With DFT-r2SCAN, we obtain for a (100) slab of tetragonal tantalum nickel arsenide (TaNi₇As₂) in I4/mmm, no. 139 (film thickness 3.7 Å) an electronic DOS in a window of about ±0.2 eV centered on the Fermi energy of 0.610 states/eV per atom.
Calculations on an Ag atom occupying a Pd lattice site in tetragonal La-Rh-Pd-Ga compound LaRhPdGa₂ in I-4m2, no. 119 (on 1 of 5 sublattice sites) with optB88-vdW yield an electronic DOS in a window of about ±0.4 eV centered on the Fermi energy of 0.696 states/eV per atom.
With DFT-r2SCAN, we obtain for the (11-20) surface of AgZnGa in P3m1 (4.4 Å film) an electronic DOS in a window of about ±0.2 eV centered on the Fermi energy of 0.305 states/eV per atom.
Calculations on a Sn atom occupying an Al lattice site in monoclinic Ga₂AlAsSe₃ in Cm, no. 8 (on 1 of 6 sublattice sites) with DFT-r2SCAN (remark: doubtful) yield an energy of substitution of 2.3 eV.
With DFT-r2SCAN, we obtain for a Bi atom occupying a Sb lattice site in tetragonal Y₂Sc₂CSb₂ in I4/mmm, no. 139 (on 1 of 10 sublattice sites) an electronic DOS in a window of about ±0.4 eV centered on the Fermi energy of 0.703 states/eV per atom.
Calculations on CuIr3In8 in Pm-3m with PET-MAD-S 1.6 (machine-learned potential) yield a Hill shear modulus of 26.66 GPa, a Young's modulus (Voigt–Reuss–Hill average) of 73.47 GPa, a highest zone-center phonon frequency of the computed cell of 175.1 cm⁻¹, an alloy formation enthalpy from the Fm-3m parent compounds IrIn₂ and CuIn₂ of -7.262 meV/atom, a Hill-averaged Poisson ratio of 0.378 and a speed of sound (longitudinal, polycrystalline) of 3.670 km s⁻¹.
Calculations on trigonal Mg-Y-Rh-Pd compound Mg₃Y₃RhPd₂ in P31m, no. 157 with DFT-PBEsol yield an electronic DOS in a window of about ±0.4 eV centered on the Fermi energy of 0.705 states/eV per atom.
With DFT-PBEsol, we obtain for a (100) slab of monoclinic cobalt manganese sulfide (CoMnS₃) in P2₁/m, no. 11 (film thickness 11.3 Å) an electronic DOS in a window of about ±0.2 eV centered on the Fermi energy of 0.550 states/eV per atom, a degree of spin polarisation around E_F of 6.31 % and a highest spin magnetic moment among all atomic sites of 2.617 μB.
Calculations on monoclinic CsLiTeBr₄Cl₂ in C2, no. 5 with AM05 yield a cell volume per atom of 38 Å³ per atom.
Calculations on a Ga atom occupying a B lattice site in monoclinic calcium iridium nickel boride (Ca₃IrNi₆B₂) in C2/m, no. 12 (on 1 of 6 sublattice sites) with DFT-r2SCAN yield an energy of substitution of 1.2 eV.
With TM, we obtain for the (010) monoclinic Ag₂CdSiS₃Te surface in Cm, no. 8 (film thickness 11.8 Å) (remark: doubtful: it includes the strain energy of another functional's geometry) a specific surface energy of 0.4 J m⁻².
Calculations on hexagonal Zr-Co-Pt-Al compound Zr₃Co₂PtAl₃ in P-62m, no. 189 with DFT-HSE06 (remark: doubtful: it includes the strain energy of another functional's geometry) yield a heat of formation of -0.6 eV/atom.
With r2SCAN+SOC, we obtain for a neutral Hf monovacancy in rhombohedral vanadium hafnium tantalum carbide (V₂HfTa₂C₅) in R3m, no. 160 (40-site supercell, all Δμ = 0 relative to the elemental phases) a ΔE_f of 5.9 eV.
Calculations on a thin film exposing the (010) face of barium copper oxide (Ba₃Cu₂O₅) (around 8 Å in thickness, indices relative to the ordered structure's axes, outermost Ba exchanged for Pb) with DFT-r2SCAN yield a magnetic moment per atom of 0.1 Bohr magnetons per atom.
Calculations on monoclinic CuHg₂GaTe₂S₂ in C2, no. 5 with DFT-r2SCAN yield an alloy formation enthalpy from the I-42m parent compounds CuHg₂GaS₄ and CuHg₂GaTe₄ of 20.64 meV/atom.
Calculations on a neutral Te vacancy (next to 1 Hf and 2 Ta) in HfTaSe2Te2 in P-1 (24-atom cell) with rVV10 (remark: doubtful: it relaxed to a cell whose proportions differ from the given one's by over 8%) yield an electronic DOS in a window of about ±0.4 eV centered on the Fermi energy of 0.489 states/eV per atom.
With HISS, we obtain for trigonal barium scandium niobium oxide (Ba₃ScNb₂O₉) in P-3m1, no. 164 an electronic DOS in a window of about ±0.4 eV centered on the Fermi energy of 0.198 states/eV per atom.
With rev-vdW-DF2, we obtain for an ultrathin sheet of orthorhombic Ge₂SeTe in Pmc2₁, no. 26 (number of layers: 2) (remark: doubtful: the cells may differ in a second way, such as a distortion that only some of them made, so their differences needn't come from the stated change) an ionization potential (IP) of 4.5 eV.
Calculations on monoclinic Hf₂Ta₆SiGe₃ in C2, no. 5 with DFT-r2SCAN yield a density ρ of 13.69 g/cm3, a mean NN distance of 2.641 Å, an a-axis length of 8.936 Å, a b of 8.838 Å, a lattice constant c of 5.187 Å and a β angle of the conventional unit cell of 90.04 °.
Calculations on the (010) surface of Ti2Ni2GeSi in Pmc21 (14.0 Å film) with HISS yield an electronic DOS in a window of about ±0.2 eV centered on the Fermi energy of 0.317 states/eV per atom.
Calculations on a (010) slab of orthorhombic lanthanum indium germanide (La₂InGe) in Amm2, no. 38 (film thickness 9.2 Å) with DFT-r2SCAN yield an electronic DOS in a window of about ±0.2 eV centered on the Fermi energy of 1.036 states/eV per atom.
Calculations on Au4Ag2CdSn2 in Cm with BEEF-vdW yield a heat of formation of -0.1 eV/atom.
Calculations on a (11-20) slab of trigonal magnesium lead fluoride (Mg₂PbF₆) in P-31m, no. 162 (film thickness 10.6 Å) with DFT (LDA) yield a calculated VBM–CBM gap of 5.1 eV.
With DFT-r2SCAN, we obtain for cubic Y-Cu-Ga compound Y₂CuGa in Fm-3m, no. 225 a cell volume per atom of 22 Å³ per atom.
With WC, we obtain for the (11-20) surface of Co3Ag in P-6m2 (5.2 Å film) (remark: doubtful) a degree of spin polarisation around E_F of -72.72 %.
With DFT-PBEsol, we obtain for a neutral As interstitial in monoclinic InGa₃N₂As₂ in Pm, no. 6 (supercell size: 32 atoms) an electronic DOS in a window of about ±0.4 eV centered on the Fermi energy of 0.167 states/eV per atom.
With DFT-r2SCAN, we obtain for the (101) surface of Zr2TiZn3 in P4/mmm (9.2 Å film) a WF of 3.8 eV.
With r2SCAN+SOC, we obtain for the (110) tetragonal Nb-W-Mo compound NbW₂Mo₄ surface in I4mm, no. 107 (film thickness 11.1 Å) (remark: doubtful: it includes the strain energy of another functional's geometry) a specific surface energy of 3.1 J m⁻².
Calculations on monoclinic Ca-Pd-Au compound CaPdAu in C2/m, no. 12 with r2SCAN+D3(BJ) yield an electronic DOS in a window of about ±0.4 eV centered on the Fermi energy of 0.337 states/eV per atom.
Calculations on triclinic Zn₄As₇P in P1, no. 1 with B1WC (remark: doubtful: it includes the strain energy of another functional's geometry) yield an alloy formation enthalpy from the Pna21 parent compounds ZnP₂ and ZnAs₂ of 7.888 meV/atom.
Calculations on the (110) tetragonal Hf₃Zr₂C₂N₃ surface in I4mm, no. 107 (film thickness 4.6 Å) with DFT-HSE06 yield an electronic DOS in a window of about ±0.2 eV centered on the Fermi energy of 0.337 states/eV per atom.
With optB88-vdW, we obtain for the (10-11) rhombohedral Pt-Ag compound Pt₂Ag₃ surface in R-3m, no. 166 (film thickness 4.8 Å) a WF of 5.2 eV.